DFT results

According to PBEsol on HSE06 geometries, substitutional Rh on the Zr site in monoclinic zirconium oxide (charge +2, spin 3/2, about C1 symmetry, nucleus: O with 4 Zr at 2.16 to 2.32 Å, 4.81 Å from the atom with the most spin) (remark: a lower, rearranged state exists) has an isotropic hyperfine parameter a for ¹⁷O of -1.30 MHz, a uniaxial hyperfine constant b of the oxygen-17 nucleus (A∥ = a + 2b) of -1.64 MHz, a nuclear quadrupole coupling constant of ¹⁷O of -0.76 MHz and a spin density integrated over the atom's Voronoi cell of 0.029 electrons.